According to r2SCAN, the (10-10) surface of CaGa2 (P63/mmc) (ending in Ga over Ga) has a work function φ of 4.25 eV.

At the r2SCAN level, the (100) surface plane of Li3Au (Fm-3m, no. 225) (top layer half a layer of Li, then LiAu) shows a work function φ of 2.77 eV.

At the r2SCAN level, a neutral K vacancy in KLi2As (Pmmn) (K-rich) shows a formation energy before relaxation of 2.00 eV.

At the r2SCAN level, the (101) surface plane of Ti2NiP5 (Pnma, no. 62) (top layer Ni, then 2 P) shows an average surface stress (fxx + fyy)/2 (positive in tension) of 1.6 N/m.

At the r²SCAN+rVV10 with HSE06 band edges level, V_O in C10H12CdN4O4 (P-1, no. 2) (site 2i at 0.13 0.29 0.89, in equilibrium with the phases into which the crystal would decompose) shows a midgap formation energy of 2.07 eV.

At the r2SCAN level, the (110) surface of Nb4N5 (I4/m) (ending in N over Nb and, on the other side, ending in NbN over NbN) shows a mean surface energy γ of 2.11 J m⁻² and an azimuthally averaged mean surface stress (tensile > 0) of 2.2 N/m.

At the r2SCAN level, the (110) surface plane of AgCr2S4 (Fd-3m, no. 227) (top layer AgCrS2, then S) shows a work function φ of 5.70 eV.

At the r2SCAN level, the (01-12) surface of KTe3O6F (R-3) (ending in Te over O, from the bulk band edges) shows an electron affinity χ of 3.01 eV.

According to HSE06, Ge on Si's site next to Si on C's site in 4H-SiC (P63mc) (remark: Ge_Si–Si_C(0) can rearrange into a lower defect; shallow levels aren't counted) has a q_min (most negative stable charge) of 0 e.

At the r2SCAN level, the (100) surface of Ti7VN8 (Fm-3m) (ending in Ti4N4 over Ti3VN4) shows a work function φ of 2.80 eV.

According to r²SCAN+rVV10, the (012) surface plane of SbAsSe3 (P21/m, no. 11) (top layer half a layer of Se, then As) has an outward relaxation of surface Se atoms relative to the slab center of 0.17 Å.

According to HSE06, C_N in Ag3NSeO3 (R3c, no. 161) has a trap level Et − Ev (+1/0) of 0.31 eV, a trap depth Ec − Et (+1/0) of 1.55 eV, a trap level Et − Ev (0/−1) of 1.19 eV and a trap depth Ec − Et (0/−1) of 0.66 eV.

At the r2SCAN level, the (101) surface plane of zircon-type TbCrO4 (top layer O, then CrO and O) shows a work function φ of 5.51 eV.

At the r2SCAN level, the dilute limit of Ru doping in C49 TiSi2 (remark: it replaces Si; with a chemical potential of -0.05 eV for the replaced atom) shows a dissolution energy from the elemental solute of 0.06 eV.

According to r2SCAN, the (O_N + Mg_Si) complex in β-Si3N4 (remark: the host may rearrange around Mg_Si–O_N(-3)) has a trap level Et − Ev (−1/−3) of 4.86 eV.

At the r²SCAN with HSE06 band edges level, Li_Zn in Sr2Zn2O2SeS (P3m1, no. 156) (site 1c at 2/3 1/3 0.26) (remark: further charges may be stable) shows a zero-phonon line for electron capture in charge state 0 of 2.70 eV, a Franck–Condon shift for electron capture at charge 0 of 0.70 eV, a mean phonon energy ħω for electron capture at q = 0 of 38 meV, a Huang–Rhys factor S (lower bound, electron capture, q = 0) of 18.5, a classical electron capture barrier ΔEb (initial charge 0) of 1.44 eV and an emission maximum assuming radiative electron capture by a center of charge 0 of 2.00 eV.

At the r²SCAN+U level, NiAl2O4 (Imma) shows a net magnetic moment μ of 0.00 μB per atom.

At the r2SCAN level, interstitial Hf diffusion in fluorite-type CaF2 (+2 charge state, unpaired electrons: 2) shows a 3D migration barrier of 2.79 eV.

At the r²SCAN with HSE06 band edges level, Mo_N in Mg3MoN4 (Pmn21, no. 31) (site 2a at 0 0.83 0.14, in equilibrium with the phases into which the crystal would decompose) (remark: further charges may be stable) shows a midgap formation energy of 7.23 eV.

At the HSE06 level, the (110) surface plane of ordered FeSe1.5S0.5 (Pm, no. 6) (top layer SeS, then 2 Fe, from the bulk band edges) shows an E_vac − E_VBM of 5.43 eV.

According to DD-RSH-CAM, V_N in SrMg3SiN4 (I41/a, no. 88) (site 16f at 0.05 0.08 0.2) (remark: further charges may be stable) has a trap level Et − Ev (+3/+2) of 0.96 eV, a trap depth Ec − Et (+3/+2) of 3.45 eV, a trap level Et − Ev (+2/+1) of 1.51 eV, a trap depth Ec − Et (+2/+1) of 2.90 eV, a trap level Et − Ev (+1/0) of 3.94 eV and a trap depth Ec − Et (+1/0) of 0.47 eV.

At the r²SCAN+rVV10 with HSE06 band edges level, W_Mo in 3R-MoSe2 (in the growth that favours it most) (remark: further charges may be stable) shows an E_form at the VBM (q = 0) of 0.02 eV.

At the r2SCAN level, the (112) surface of CaWO4 (I41/a) (ending in O over O) shows an E_surf of 0.67 J m⁻².

According to r²SCAN+rVV10, the (201) surface of Nb2Te3 (C2/m) (ending in half a plane of Te over Nb) has a work function φ of 4.89 eV.

At the HSE06 level, the (110) surface of Ca6MoO8 (I4/mmm) (ending in O over Ca4O2, from the bulk band edges) shows an electron affinity χ of 1.06 eV.

At the r2SCAN level, the (101) surface plane of ordered Ba0.5Ca1.5Zn (P4mm, no. 99) (top layer Zn, then BaCa) shows a work function φ of 2.87 eV.

According to r2SCAN, the (100) surface plane of Ag2BeSnS4 (I-4, no. 82) (top layer S, then S) has an E_surf of 0.59 J m⁻².

At the r2SCAN level, the (100) surface plane of Li2PtIn (F-43m, no. 216) (top layer LiIn, then LiPt and, on the other side, top layer LiPt, then LiIn) shows a mean surface energy γ of 1.07 J m⁻² and an azimuthally averaged mean surface stress (tensile > 0) of 1.0 N/m.

At the r2SCAN level, a random solid solution of YGa0.767Si0.233 (Cmcm, no. 63) shows a ΔH_mix of -9.2 meV per atom, a mixing enthalpy interaction parameter of -0.103 eV per shared site, a total spin moment per atom of 0.14 μB per atom, a density of 5.29 g/cc and a unit-cell volume increase over the Vegard value of -0.1 %.

According to r2SCAN, a small hole polaron in LaCO (C2/m, no. 12) has a trapping energy of 0.32 eV, an energy level above the valence band maximum of 0.93 eV and a strain energy of the distorted lattice of 0.61 eV.

At the PBE0 level, the (Zr_Hf + Al_Hf) complex in ferroelectric orthorhombic HfO2 (remark: the host may rearrange around Al_Hf–Zr_Hf(+2)) shows a trap level Et − Ev (+2/+1) of 0.74 eV.

According to r2SCAN, the (0001) surface of MgHfO3 (R-3) (ending in Mg over 3 O) has an outward relaxation of surface Mg atoms relative to the slab center of -0.59 Å.